DFT results

CdGaInO4 (Cm), substitutional N on the O site (N_O) (next to 2 Cd, 1 Ga and 1 In), 1 in 16 by DFT (PBEsol) -> total magnetization of the cell 1 Bohr magnetons, largest atomic spin magnetic moment 0.517 Bohr magnetons
ordered Ga0.125Al0.875P (P-42m), substitutional Si on the Al site (Si_Al) (site 2 of 4), 1 in 14 by mTASK (remark: doubtful) -> total magnetization of the cell 0.476 Bohr magnetons, largest atomic spin magnetic moment 0.063 Bohr magnetons
columbite-type O2Sn, substitutional Au on the Sn site (Au_Sn), 1 in 8 by BEEF-vdW -> total magnetization of the cell 1 Bohr magnetons, largest atomic spin magnetic moment 0.362 Bohr magnetons
O4VZr (C2/m), substitutional F on the O site (F_O) (site 2 of 4), 12.5% F by DFT (r2SCAN) -> total magnetization of the cell 3 Bohr magnetons, largest atomic spin magnetic moment 1.602 Bohr magnetons
Hf3Ti2S4Se6, V substituting for Ti (next to 1 S and 5 Se) in a sheet, 1 in 4 by DFT (r2SCAN) (remark: doubtful: the moment doesn't fit the electron count, so bands are partly filled on this k-mesh) -> total magnetization of the cell 1.333 Bohr magnetons, largest atomic spin magnetic moment 1.361 Bohr magnetons
wolframite-type MgO4W, substitutional Co on the Mg site (Co_Mg), 1 in 8 by r2SCAN+rVV10 -> total magnetization of the cell 3 Bohr magnetons, largest atomic spin magnetic moment 2.615 Bohr magnetons
B6CLi (Amm2), substitutional Be on the Li site (Be_Li), 1 in 8 by DFT (PBEsol) (remark: doubtful) -> total magnetization of the cell 0.111 Bohr magnetons, largest atomic spin magnetic moment 0.013 Bohr magnetons
FOV (Pnma), substitutional N on the O site (N_O), 1 in 8 by DFT (r2SCAN) -> total magnetization of the cell 15 Bohr magnetons, largest atomic spin magnetic moment 1.692 Bohr magnetons
Co3CuMg2O8 (R3m), substitutional Rh on the Co site (Rh_Co), 1 in 6 by r2SCAN+rVV10 -> total magnetization of the cell 4 Bohr magnetons, largest atomic spin magnetic moment 0.568 Bohr magnetons
Al4O7Sr (C2/c), substitutional Hf on the Sr site (Hf_Sr), 1 in 4 by DFT (r2SCAN) (remark: doubtful: the moment doesn't fit the electron count, so bands are partly filled on this k-mesh) -> total magnetization of the cell 0.960 Bohr magnetons, largest atomic spin magnetic moment 0.409 Bohr magnetons
ordered Hf0.25Zr0.75O2 (I-42m), substitutional Nb on the Zr site (Nb_Zr) (site 2 of 2), 1 in 12 by DFT (r2SCAN) -> total magnetization of the cell 0.999 Bohr magnetons, largest atomic spin magnetic moment 0.763 Bohr magnetons
AcO3Sc (R-3c), neutral Ac vacancy (V_Ac), 40-atom cell by GAM -> total magnetization of the cell 3 Bohr magnetons, largest atomic spin magnetic moment 0.201 Bohr magnetons
β-N4Si3, substitutional Rh on the Si site (Rh_Si), 1 in 18 by MS-B86bl -> total magnetization of the cell 0.999 Bohr magnetons, largest atomic spin magnetic moment 0.513 Bohr magnetons
MnS4Y2 (Cmc21), substitutional O on the S site (O_S) (site 4 of 4), 1 in 16 by DFT (r2SCAN) (remark: not the ground state) -> total magnetization of the cell 20 Bohr magnetons, largest atomic spin magnetic moment 4.469 Bohr magnetons
Br5CdCs3 (I4/mcm), neutral Cs vacancy (V_Cs) (11-fold site), 36-atom cell by DFT (PBEsol) -> total magnetization of the cell 1 Bohr magnetons, largest atomic spin magnetic moment 0.249 Bohr magnetons
BaSc2Ni9 (R-3m), Lu substituting for Sc, 25% Lu by DFT (PBEsol) (remark: doubtful) -> total magnetization of the cell 1.276 Bohr magnetons
kurgantaite B5CaClH2O10Sr, substitutional Si on the B site (Si_B) (site 5 of 5), 1 in 10 by vdW-DF-cx -> total magnetization of the cell 1 Bohr magnetons, largest atomic spin magnetic moment 0.370 Bohr magnetons
AlLa2O6Sc (P21/c), substitutional Pb on the Al site (Pb_Al), 1 in 4 by r2SCAN+rVV10 -> total magnetization of the cell 1 Bohr magnetons, largest atomic spin magnetic moment 0.217 Bohr magnetons
Hf2S4Se2Zr, neutral Zr vacancy (V_Zr) in a sheet, 36-atom cell by DFT (r2SCAN) (remark: doubtful: the moment doesn't fit the electron count, so bands are partly filled on this k-mesh) -> total magnetization of the cell 1 Bohr magnetons, largest atomic spin magnetic moment 0.239 Bohr magnetons
In3SSe2 (P3m1), substitutional As on the Se site (As_Se) (site 1 of 4), 1 in 12 by r2SCAN+D3(BJ) (remark: doubtful) -> total magnetization of the cell 0.334 Bohr magnetons, largest atomic spin magnetic moment 0.080 Bohr magnetons
CaMg6O8V (P4/mmm), neutral vanadium on the Mg site (site 2 of 3), 32-atom cell by DFT (PBEsol) (remark: doubtful: the moment doesn't fit the electron count, so bands are partly filled on this k-mesh) -> total magnetization of the cell 8.875 Bohr magnetons, largest atomic spin magnetic moment 2.309 Bohr magnetons
ordered MoS0.5SeTe0.5, substitutional Sb on the Te site (Sb_Te) in a sheet, 25% Sb by DFT (r2SCAN) -> total magnetization of the cell 1 Bohr magnetons, largest atomic spin magnetic moment 0.255 Bohr magnetons
Hg4Zn2Se3Te3 (Pm), Au substituting for Hg (site 4 of 4), 1 in 8 by DFT (PBEsol) (remark: doubtful) -> total magnetization of the cell 0.476 Bohr magnetons, largest atomic spin magnetic moment 0.072 Bohr magnetons
langasite-type Ba3Ga3O14Si2Ta, substitutional Ge on the Ga site (Ge_Ga), 1 in 6 by DFT (LDA) -> total magnetization of the cell 0.999 Bohr magnetons, largest atomic spin magnetic moment 0.329 Bohr magnetons
zinc-blende GaN, substitutional W on the Ga site (W_Ga), 1 in 16 by GAM (remark: doubtful: the moment doesn't fit the electron count, so bands are partly filled on this k-mesh) -> total magnetization of the cell 2.344 Bohr magnetons, largest atomic spin magnetic moment 1.479 Bohr magnetons
inverse Heusler CoFe2Ge, substitutional Zr on the Co site (Zr_Co), 1 in 8 by DFT (r2SCAN) (remark: doubtful) -> total magnetization of the cell 46.74 Bohr magnetons
Cs3PS3 (R3m), neutral Li interstitial defect (Li_i), 56-atom cell by DFT (r2SCAN) -> total magnetization of the cell 1 Bohr magnetons, largest atomic spin magnetic moment 0.313 Bohr magnetons
Ag6O8SSi (I41/amd), substitutional Se on the Ag site (Se_Ag) (5-fold site), 1 in 12 by AM05 -> total magnetization of the cell 1 Bohr magnetons, largest atomic spin magnetic moment 0.272 Bohr magnetons
ordered AlP0.25As0.75 (I-42m), substitutional Ge on the P site (Ge_P), 1 in 5 by PBEsol+D3(BJ) (remark: doubtful) -> total magnetization of the cell 0.000 Bohr magnetons, largest atomic spin magnetic moment 0.000 Bohr magnetons
AsO6SbSr (P312), neutral H interstitial defect (H_i), 27-atom cell by DFT (r2SCAN) -> total magnetization of the cell 1 Bohr magnetons, largest atomic spin magnetic moment 0.189 Bohr magnetons
S3SnSr (R-3), substitutional Sb on the Sn site (Sb_Sn), 1 in 6 by r2SCAN+D3(BJ) -> total magnetization of the cell 1 Bohr magnetons, largest atomic spin magnetic moment 0.160 Bohr magnetons
BaCe2S5Zn (I4/mcm), substitutional Se on the S site (Se_S) (4-fold site), 1 in 20 by PBEsol+SOC (remark: doubtful: the moment doesn't fit the electron count, so bands are partly filled on this k-mesh) -> total magnetization of the cell 7.569 Bohr magnetons, largest atomic spin magnetic moment 0.887 Bohr magnetons, largest absolute orbital contribution to an atom's magnetic moment 0.761 Bohr magnetons